Crystal & Space group & Functional & Result \\
\hline
Sc2AgIn5 & Pbam & r2SCAN & mean Bader charge (Sc) 1.39 e; mean Bader charge (Ag) -0.61 e; mean Bader charge (In) -0.44 e \\
CuMn2(PO4)3 & P-1 & r²SCAN+U & electrons per atom (filled shells, Cu 3d) 9.2; band centre from the valence band top (filled shells, Cu 3d) -4.06 eV; electrons per atom (filled shells, Mn 3d) 4.8; band centre from the valence band top (filled shells, Mn 3d) -4.08 eV; electrons per atom (filled shells, P 3p) 1.0; band centre from the valence band top (filled shells, P 3p) -5.67 eV \\